First-principles data

Q: What does r2SCAN give for Mo_Rh at the Σ3 (111)[1-10] STGB in CsCl-type RhAl (area per solute atom of 0.61 nm²) (remark: not checked against measurements)?
A: The segregation energy from a substitutional site in bulk RhAl (negative if bound) (most stable site) is -0.62 eV.